With DFT-r2SCAN, we obtain for a F interstitial defect in iridium germanide (Ir₂Ge₅) (No. 15) a F–host binding energy for a single guest atom of 1.86 eV, a ΔV_rel(F_i) of 10.8 Å^3 and a change in total magnetic moment of the cell on adding one F atom of 0.00 μ_B. Calculations on a F interstitial defect in iridium boride (IrB) (No. 187) with DFT-r2SCAN (remark: with the framework broken) yield a F–host binding energy for a single guest atom of -1.21 eV. With DFT-r2SCAN, we obtain for a F interstitial defect in Mn-Ni-Ga compound Mn₄Ni₁₅Ga (No. 123) a F–host binding energy for a single guest atom of -0.53 eV, a ΔV_rel(F_i) of 15.4 Å^3 and a change in total magnetic moment of the cell on adding one F atom of 1.06 μ_B. Calculations on a F interstitial defect in Pd-Cu-In compound Pd₈Cu₂In (No. 12) with DFT-r2SCAN yield a F–host binding energy for a single guest atom of 0.14 eV, a ΔV_rel(F_i) of 14.5 Å^3 and a change in total magnetic moment of the cell on adding one F atom of 0.00 μ_B. With SCAN, we obtain for interstitial F in Ca2Zr3O8 (C2/m) a F–host binding energy for a single guest atom of 0.99 eV, a ΔV_rel(F_i) of 5.9 Å^3 and a change in total magnetic moment of the cell on adding one F atom of 1 μ_B. With DFT-r2SCAN, we obtain for a F interstitial defect in ordered InAs₀.₇₅P₀.₂₅ (No. 215) (remark: may include the filling of a band) a F–host binding energy for a single guest atom of 2.36 eV. Calculations on interstitial F in TaMoC (C2/m) with DFT (LDA) yield a F–host binding energy for a single guest atom of 0.79 eV, a ΔV_rel(F_i) of 9.4 Å^3 and a change in total magnetic moment of the cell on adding one F atom of 0.00 μ_B. Calculations on a F interstitial defect in zirconium tantalum carbide (Zr₃Ta₂C₅) (No. 166) with DFT-r2SCAN yield a F–host binding energy for a single guest atom of -0.92 eV, a ΔV_rel(F_i) of 9.9 Å^3 and a change in total magnetic moment of the cell on adding one F atom of 0.00 μ_B. Calculations on a F interstitial defect in MnP-type NiSi (No. 62) with DFT-r2SCAN (remark: with the framework broken) yield a F–host binding energy for a single guest atom of -0.35 eV. Calculations on interstitial F in La2Ir2Si (C2/c) with DFT (LDA) yield a F–host binding energy for a single guest atom of 4.03 eV, a ΔV_rel(F_i) of 9.4 Å^3 and a change in total magnetic moment of the cell on adding one F atom of 0.00 μ_B. Calculations on a F interstitial defect in AlC₂Ta₃ MAX phase with DFT-r2SCAN yield a F–host binding energy for a single guest atom of 2.13 eV, a ΔV_rel(F_i) of 5.6 Å^3 and a change in total magnetic moment of the cell on adding one F atom of 0.00 μ_B. Calculations on a F interstitial defect in hafnium tantalum nitride (HfTaN₂) (No. 57) with DFT-r2SCAN yield a F–host binding energy for a single guest atom of 0.37 eV, a ΔV_rel(F_i) of 10.9 Å^3 and a change in total magnetic moment of the cell on adding one F atom of 0.00 μ_B.